First-principles data

BeCN2 (space group Cc, no. 9)
functional: AFQMC on cohesion (with the RPA's size correction)
AFQMC cohesive energy: 5.69 eV/atom
relative correlation contribution to the cohesive energy: 37 %

MnFeHfN3 (space group Cmc21)
functional: DFT (r2SCAN)
ΔE_f: -0.9 eV/atom

Nb2VCrAs4 (space group P2/m)
functional: DFT (r2SCAN)
remark: the magnetic order is undecided
magnetic moment per atom: 0.1 Bohr magnetons per atom

NbFeC (space group P4/nmm, no. 129), double counting: fixed, bands: pbesol, kelvin: 600
functional: PBEsol+DMFT at 600 K with a fixed double counting
spectral weight on magnetic ions normalised to the total at the poorer edge of the DMFT energy gap, assigned 0 if there is no gap or a broad band sets it: 0.00 %

BaCo2O4 (space group I41/a)
functional: DFT (r2SCAN)
average volume per atom: 13 Å³/atom

barium gallate (BaGa2O4) (space group Imm2, no. 44)
functional: DFT (r2SCAN)
calculated density: 5.05 g/cm³
E_coh per atom: 5.15 eV/atom

ScAuSi (space group F-43m, no. 216)
functional: DFT (r2SCAN)
ΔE_f: -0.7 eV/atom

Ge2VS7 (space group C2/m, no. 12)
functional: r2SCAN+rVV10
ΔE_f: -0.5 eV/atom

HgCd3Te4 (space group P-43m, no. 215), temperature: 300
functional: r2SCAN+rVV10
max. principal κ_L (300 K, BTE, r2SCAN): 1.24 W/m·K
κ_L (avg., isotopically pure, 300 K, r2SCAN-BTE): 1.25 W/m·K
τ_4ph⁻¹/τ_tot⁻¹ for heat-carrying modes (r2SCAN-BTE, T = 300 K): 37.9 %
phonon MFP at 50% of cumulative κ_L at 300 K from the Boltzmann transport equation with r2SCAN: 13.9 nm
lattice thermal conductivity along the a axis at 300 K from the Boltzmann transport equation with r2SCAN: 1.24 W/m·K
lattice contribution to the thermal conductivity along b at 300 K (Boltzmann transport, r2SCAN meta-GGA): 1.24 W/m·K

Pd2Sn (space group Pnma, no. 62)
functional: DFT (r2SCAN)
magnetic moment per atom: 0.0 Bohr magnetons per atom

PaIr3B2 (space group P6/mmm)
functional: DFT (PBEsol)
compression modulus: 298 GPa

Pb2TiO5 (space group Immm, no. 71)
functional: r2SCAN+rVV10
theoretical bandgap energy: 0.0 eV

PtGeS3 (space group Pnma, no. 62)
functional: hybrid DFT (HSE06)
theoretical minimum direct energy gap: 0.93 eV
theoretical E_g^SOC: 0.64 eV

TaV2Be16C10 (space group P4/mmm, no. 123)
functional: DFT (r2SCAN)
calculated density: 4.24 g/cm³
E_coh per atom: 5.57 eV/atom
Fermi-level density of states: 0.082 per eV per atom

Mn2AlGe2 (space group P4/mmm)
functional: DFT (r2SCAN)
maximum local moment m_max: 3.40 μB
magnetisation μ_0M: 0.00 T
absolute value of the spin polarization at E_F: 0.00 %
energy change from FM to the most stable non-FM ordering: -87 meV per magnetic atom

Cs2KOsO6 (space group Fmm2, no. 42)
functional: hybrid DFT (HSE06)
theoretical minimum direct energy gap: 2.89 eV
calculated density: 5.15 g/cm³

MnNb4Te4 (space group P4/m, no. 83), double counting: fixed, bands: r2scan, kelvin: 600
functional: r2SCAN+DMFT at 600 K with a fixed double counting, paramagnetic
paramagnetic DMFT band gap: 0.0 eV
mass enhancement m*/m from DFT+DMFT: 1.38
coefficient of the T-linear electronic heat capacity per formula unit in DMFT: 22.0 mJ/(mol K²)
largest long-lived local moment along one axis in paramagnetic DMFT: 0.68 μB
maximum root-mean-square z component of the instantaneous local moment in DMFT: 2.05 μB

Zr3PbC2 MAX phase, no spin
functional: DFT (r2SCAN)
average volume per atom: 17 Å³/atom

Zr3Fe3BeSi2 (space group P-62m, no. 189)
functional: DFT (r2SCAN)
calculated density: 6.14 g/cm³
E_coh per atom: 5.43 eV/atom
Fermi-level density of states: 0.394 per eV per atom

Ru3S5F2 (space group P21/c, no. 14)
functional: r2SCAN+rVV10
remark: the magnetic order is undecided
maximum local moment m_max: 0.72 μB
magnetisation μ_0M: 0.08 T
absolute value of the spin polarization at E_F: 82 %
energy change from FM to the most stable non-FM ordering: 1 meV per magnetic atom

Mn5NiSi6 (space group P21)
functional: DFT (r2SCAN)
magnetic moment per atom: 0.8 Bohr magnetons per atom

Sr4ZnO5 (space group Pca21, no. 29)
functional: DFT (r2SCAN)
ΔE_f: -2.7 eV/atom

BaMoS3 (space group Pnma)
functional: DFT (r2SCAN)
magnetic moment per atom: 0.0 Bohr magnetons per atom

TiCr2In (space group I4/mmm, no. 139)
functional: DFT (r2SCAN)
maximum local moment m_max: 2.58 μB
magnetisation μ_0M: 0.00 T
absolute value of the spin polarization at E_F: 0.00 %